Calculated properties

DFT (LDA) run on hexagonal Pd3Bi2 (#187) finished: K_0 = 126 GPa
DFT (r2SCAN) run on TiFeB (P-62m) finished: rigidity modulus = 198.9 GPa, Young modulus = 474 GPa
r2SCAN+U run on La2MnTiO6 (P21/c) finished: net magnetic moment μ = 0.0 Bohr magnetons per atom
DFT (r2SCAN) run on rhombohedral Ti3N (#167) finished: rigidity modulus = 88 GPa, Young modulus = 224 GPa
DFT (r2SCAN) run on AlSiAs (P3m1) finished: K_0 = 80 GPa
r2SCAN+rVV10 run on monoclinic HfNbONS2 (#4) finished: K_0 = 164 GPa
r2SCANh run on tetragonal Ag2HgSiTe4 (#121) finished: net magnetic moment μ = 0.0 Bohr magnetons per atom
hybrid DFT (HSE06) run on YZr3Rh3PtSb4 (R3m) finished: computed smallest direct band-gap energy E_g,dir = 1.43 eV, computed E_g (with SOC) = 1.34 eV
phonons at Γ and the response to a field (r2SCAN) run on CaPo (P63/mmc), temperature: 900, bands: hse06, carriers: electrons, doping: 19 finished: low-frequency dielectric constant used as input to AMSET = 12.6, polar phonon effective energy ħω_eff = 24 meV
DFT (r2SCAN) run on trigonal molybdenum dioxydifluoride (MoO2F2) (#147) finished: net magnetic moment μ = 0.0 Bohr magnetons per atom
DFT (r2SCAN) run on monoclinic AuZn2InSb8 (#4), temperature: 300 finished: lattice thermal conductivity along the most conductive direction at 300 K (BTE, r2SCAN) = 2.80 W/(m K), isotope-pure κ_ph at T = 300 K, averaged over directions (BTE, r2SCAN) = 2.58 W/(m K), 4-phonon to total scattering rate ratio for heat-carrying modes (phonon BTE, r2SCAN, 300 K) = 11.1 %, MFP below which phonons contribute 50% of κ_lat at 300 K (r²SCAN, BTE) = 191.2 nm, κ_ph,a (300 K, r2SCAN BTE) = 2.65 W/(m K), b-axis κ_l at T = 300 K obtained by solving the BTE with the r²SCAN functional = 2.40 W/(m K)
DFT (r2SCAN) run on orthorhombic Cs2VSe3 (#63) (remark: the magnetic order is undecided) finished: net magnetic moment μ = 0.2 Bohr magnetons per atom
DFT (r2SCAN) run on monoclinic W2RhPt3 (#5) finished: ρ_calc = 19.55 g cm⁻³, energy relative to competing phases = -12 meV/atom, cohesive energy = 6.74 eV/atom, electronic density of states at the Fermi level N(E_F) = 0.49 per eV per atom
r2SCANh run on monoclinic AcPSe3 (#11) finished: computed band-gap energy = 2.0 eV
Ziman's formula (on r2SCAN's electron-phonon coupling, with PBEsol's spin-orbit correction) run on orthorhombic TaMo (#74), spin-orbit: if heavy finished: temperature coefficient of the phonon-limited resistivity at 300 K (r2SCAN, with any spin-orbit correction) = 0.369 % per K
DFT (r2SCAN) run on hexagonal LiSc2O3 (#194) finished: rigidity modulus = 67 GPa, Young modulus = 167 GPa
DFT (r2SCAN) run on Rb2HfO3 (Cmc21) finished: computed band-gap energy = 3.5 eV
Boltzmann equation in r2SCAN+U run on pyrochlore Dy2V2O7, temperature: 300 finished: r2SCAN+U average phonon linewidth-to-frequency ratio at 300 K = 11.2 %
DFT (r2SCAN) run on tetragonal LaPdSi3 (#107) finished: V/N = 18 Å³ per atom
DFT (r2SCAN) run on tetragonal Y3Ni2B2N3 (#139) finished: ΔH_f = -1.4 eV/atom
r2SCAN+U run on tetragonal Li2NiSnO4 (#91), temperature: 300 (remark: without scattering by spins) finished: largest principal value of the r2SCAN+U BTE lattice thermal conductivity tensor at 300 K = 4.60 W/(m K), directionally averaged isotopically pure lattice thermal conductivity κ_lat at 300 K from the Boltzmann transport equation with r²SCAN+U = 3.95 W/(m K), κ_L along a at 300 K (BTE, r2SCAN+U) = 3.58 W/(m K), lattice thermal conductivity along the b axis at 300 K (BTE, r2SCAN+U) = 3.58 W/(m K), c-axis lattice thermal conductivity at 300 K from the Boltzmann transport equation with r2SCAN+U = 4.60 W/(m K)
DFT (r2SCAN) run on hexagonal KYHf3CN4 (#186) finished: rigidity modulus = 97 GPa, Young modulus = 240 GPa
r2SCAN+rVV10 run on rhombohedral perovskite cesium trichlorogermanate finished: ρ_calc = 3.37 g cm⁻³, energy relative to competing phases = -16 meV/atom, cohesive energy = 3.35 eV/atom [experiment: CsGeCl3 (hexagonal): density 3.15 g/cm³ (298 K)]
r2SCAN+rVV10 run on KAl2GeAs (P63mc) finished: ρ_calc = 3.32 g cm⁻³, energy relative to competing phases = -16 meV/atom, cohesive energy = 3.53 eV/atom